- Bi2MgTe4 [R-3m]: perturbation theory (r2SCAN) electronic permittivity, as AMSET was given it 15.9
- Mg₂PdAgGeSb [R3m, rhombohedral]: r2SCAN+rVV10 least plasma energy over polarisations 5.99 eV, ratio of the second-greatest to the greatest of the three principal plasma energies 1, share of sunlight that a flat surface absorbs 36 %, transmittance of daylight through a film 10 nm thick 75 %, plasmonic quality −ε1/ε2 at 633 nm 1.19, reflectance at 633 nm 58 %
- Mg₆ZrS₈ [P-3m1, trigonal]: HSE formation energy -1.57 eV/atom
- tin disulfide (SnS₂) [R-3m, rhombohedral]: r2SCAN+rVV10 shear modulus 23 GPa, Young's modulus 57 GPa
- Ag2InAlSe4 [I-4]: DD-RSH-CAM with spin-orbit coupling calculated excess of the least direct gap over the band gap by DD-RSH-CAM 0.00 eV
- potassium zirconate (K₂ZrO₃) [Cmc2₁, orthorhombic]: HSE06+D3 highest vibration at Γ, without the longitudinal shift, in HSE06 757 cm⁻¹, share of the strongest infrared line in the strength of all, in HSE06 40 %, strength of the strongest infrared line in HSE06 1360 km/mol per formula unit, strength per volume of all the infrared lines in HSE06 32.75 km/mol per Å³, frequency of the strongest infrared line in HSE06 383 cm⁻¹
- gupeiite (triiron silicide), double counting: fixed, bands: r2scan, kelvin: 600: r2SCAN+DMFT at 600 K with a fixed double counting resistivity's change with a tenth of the assumed scattering rate 6 %, paramagnet's power factor at 600 K by DMFT 0.9 μW/(cm K²), paramagnet's electronic thermal conductivity at 600 K by DMFT 8.8 W/(m K)
- Al₄Rh₂O₉ [P6₃/mmc, hexagonal]: HSE calculated least direct gap 4.03 eV, calculated band gap with spin-orbit coupling 4.01 eV, density 5.32 g/cm³, energy above competing phases 64 meV/atom
- CaGe₃Se₄ [P1, triclinic]: B3LYP (remark: without LO-TO splitting) highest zone-center phonon frequency 211 cm-1
- LiRu₂Si [Fm-3m, cubic]: r²SCAN density 8.23 g/cm³, energy above competing phases 81 meV/atom, cohesive energy 5.05 eV/atom, states at Fermi level 0.89 per eV per atom
- RbCeCuSe3 [Cmcm]: HSE06, with r2SCAN's spin-orbit correction calculated band gap in the photodiode 1.55 eV
- CsCo₂As₂ [I4/mmm, tetragonal], double counting: fixed, bands: pbesol, kelvin: 600, wavelength: 5000: PBEsol+DMFT at 600 K with no U on the anions and a fixed double counting, paramagnetic, from the conductivity under 0.5 eV plasma energy of the conductivity under 0.5 eV by DMFT 3.02 eV
- TiGe₂O₆ [P-31m, trigonal]: r²SCAN shear modulus 149 GPa, Young's modulus 372 GPa
- Th₃Os [Cmcm, orthorhombic]: r²SCAN net magnetic moment 0.00 μB/atom
- Ca2Zr7O16 [P-1]: r²SCAN density 5.30 g/cm³, cohesive energy 7.25 eV/atom
- HfI2 [P63/mmc]: r2SCAN+D4 volume 30.5 Å³/atom
- ZnBe₄(CN₂)₅ [I-4, tetragonal], gap: HSE06, wavelength: 355, thickness: 500: r²SCAN calculated Kane energy of the transition across the least direct gap 0.02 eV
- BaY₂Si₂O₈ [P3, trigonal]: r²SCAN volume 14.9 Å³/atom
- CuRhO₂ [P6₃/mmc, hexagonal], temperature: 300: r2SCAN+U lattice thermal conductivity in its best direction at 300 K by the Boltzmann equation in r2SCAN+U 78.65 W/(m K), mean lattice thermal conductivity with one isotope of each element at 300 K by the Boltzmann equation in r2SCAN+U 80.60 W/(m K), share of the heat-carrying phonons' scattering that is by four-phonon collisions at 300 K by the Boltzmann equation in r2SCAN+U 15.6 %, free path beyond which half of the heat is carried at 300 K by the Boltzmann equation in r2SCAN+U 97.8 nm, lattice thermal conductivity along a at 300 K by the Boltzmann equation in r2SCAN+U 78.27 W/(m K), lattice thermal conductivity along b at 300 K by the Boltzmann equation in r2SCAN+U 78.27 W/(m K)
- ZnAl2Zr7N11 [Cm], wavelength: 555, thickness: 200: r2SCAN, from the optical spectrum plasma energy of the free electrons 2.15 eV
- KInTe₂ [I4/mcm, tetragonal]: DD-RSH-CAM with spin-orbit coupling calculated excess of the least direct gap over the band gap by DD-RSH-CAM 0.37 eV
- Sn₄Sb [I4₁/a, tetragonal]: r²SCAN spin polarisation of the current, negative for the minority spin 0.00 %, lowest plasma frequency of any direction 3.42 eV, highest plasma frequency of any direction 3.57 eV, resistivity times mean free path 26.9 10⁻¹⁶ Ω m², resistivity times mean free path, along the best axis 25.0 10⁻¹⁶ Ω m², resistivity times mean free path, along the worst axis 28.0 10⁻¹⁶ Ω m²
- Bi₂As₂O₅S [P-1, triclinic]: r2SCAN, of the electrons alone, at long wavelengths birefringence 0.192, refractive index 2.423
- NiAlO₂ [P2₁/m, monoclinic]: r2SCAN+U density 4.94 g/cm³, energy above competing phases 233 meV/atom